[RPBE//rev-vdW-DF2] decomposition of surface-bound (CH3)2NNH2 to surface-bound CH3N(CH2)NH2 and H on Ru(0001) with 2.0 coadsorbed CH2CHCHCH2 per nm², 1.02 nm² cell: energy of the transition state less that on the clean surface, both relative to the gas = 0.77 eV